Calculated properties

Task: estimate the DD-r²SCANH result for ordered In₀.₂Ga₀.₈P₀.₂As₀.₈ in R3m (at 1 GPa).
Answer: calculated band gap 1.02 eV

Task: estimate the SG4 result for TaScN₂O in Ima2.
Answer: calculated band gap 0.94 eV

Task: estimate the DFT (LDA) result for CuAl3 in P4/nmm.
Answer: calculated band gap 0.00 eV

Q: What does r²SCAN0 give for CdAl4As4S in R3m?
A: The calculated band gap is 3.20 eV.

Q: What does DFT-PBEsol give for SnSi9 in I-4 (on the lattice of GeSi9)?
A: The calculated band gap is 0.41 eV.

Task: estimate the DFT-HSE06 result for V4Cr in I4/m.
Answer: calculated band gap 0.00 eV

Q: What does vdW-DF3-opt1 give for C49 hafnium disilicide (at 8 GPa)?
A: The calculated band gap is 0.00 eV.
In experiments on HfSi2 (Cmcm) at ambient pressure, the band gap is 0 eV (metallic, no gap).

Q: What does PBEsol+SOC give for ordered Sn₀.₁₂₅Si₀.₈₇₅ in P4̄m2 (+2.4% biaxial strain in the (001) plane) (remark: doubtful: the gap is so narrow that the bands may be crossed or inverted)?
A: The calculated band gap is 0.05 eV.

Q: What does DFT-HSE06 give for Sr2Ca4TeSe5 in C2/m?
A: The calculated band gap is 2.68 eV.

Q: What does evGW0@PBEsol give for BiLi₂Rb₄Sb in Amm2 (-1.5% uniaxial strain along [001])?
A: The calculated band gap is 1.21 eV.

Task: estimate the DFT-r2SCAN result for VK₃Se₄ in I4̄3m.
Answer: calculated band gap 1.33 eV

Task: estimate the DFT-HSE06 result for PdPtCo₂Si₂ in P4mm.
Answer: calculated band gap 0.00 eV

Q: What does DFT-r2SCAN give for PtCaSr₂Ba in P4/mmm?
A: The calculated band gap is 0.00 eV.

Task: estimate the DFT-HSE06 result for Pb₂AcNaSe₂S₂ in Imm2.
Answer: calculated band gap 1.37 eV

Task: estimate the HSE12s+SOC result for ordered Ga₀.₂₅Al₁.₇₅NP in R3m.
Answer: calculated band gap 0.28 eV

Q: What does DFT-r2SCAN give for CuNiCo in I4mm?
A: The calculated band gap is 0.00 eV.